First-principles data

| Formula | Space group | Case | Theory | Remark | Result |
|---|---|---|---|---|---|
| cubic gallium monophosphide | - | gallium-site chromium (CrGa), charge 0, spin 3/2, about C3v symmetry, nucleus: P with 4 Ga at 2.36 to 2.37 Å, 5.93 Å from the atom with the most spin, mean of 6 alike | r2SCAN on HSE06 geometries | the isotropic part lacks core polarization | ³¹P isotropic hyperfine interaction a$_{iso}$ -2.39 MHz; b(³¹P) (A∥ = a + 2b) -1.36 MHz |
| hydroxyl-terminated monoclinic HfO$_2$(-111) with 2.3 terminal and 2.3 bridged OH per nm² | - | band of the C-H stretch of CH2 bonded to C and Ga (the lower in wavenumber of 2 such; one mode per cell) at the reacting site after the step O-H* + GaEt3 → O-GaEt2* + C2H6, computational cell 1.3 nm² in area | rev-vdW-DF2 | not checked against measurements; the product may have lower forms | surface-normal component of the infrared intensity per cell 11 km/mol |
| InGaZnO$_4$ (indium gallium zinc oxide) | #10 | gallium-site iridium (IrGa), Ga and Zn ordered in rows, charge 0, spin 1, about Cs symmetry, nucleus: Zn with 4 O at 1.96 to 2.00 Å, 3.44 Å from the atom with the most spin, mean of 2 alike | DFT-HSE06 | the isotropic part lacks core polarization | principal component of A(⁶⁷Zn) with the smallest absolute value 2.48 MHz; ⁶⁷Zn principal hyperfine coupling constant (intermediate in magnitude) 3.12 MHz; largest-magnitude principal value of the ⁶⁷Zn hyperfine tensor 4.22 MHz |
| activated complex of the gas-phase reaction in which SiH$_2$Cl$_2$ silylates SiF$_4$ to yield SiHCl$_2$SiF$_3$ and HF | - | singlet PES | ωB97X-D3(BJ) | - | forming H–F bond length 1.15 angstrom; BO_Mayer(H–F) of the forming bond 0.43 |